Computed values

At the r²SCAN level, hexagonal ordered Na0.5Li0.5S (P6_3/mmc) shows a mean atomic volume of 19.4 Å³ per atom.
According to r²SCAN, CaAl3Ge (I4mm) has a mean atomic volume of 20.5 Å³ per atom.